Calculated properties

YScZn (P4/nmm)
functional: DFT (PBEsol)
remark: the magnetic order is undecided
largest atomic moment: 0.24 μB
magnetisation: 0.09 T
size of the spin polarisation at Fermi level: 5 %
lead of parallel spins over the best other order: 1 meV per magnetic atom